DFT-PBEsol gives cubic Ni$_{3}$Au (Pm$\bar{3}$m) (remark: without LO-TO splitting) a highest zone-center phonon frequency of 256 cm-1.

DFT-PBE gives BaPbZr2O6 (P4/mmm) (-1.5% uniaxial strain along [110]) a calculated band gap of 3.3 eV.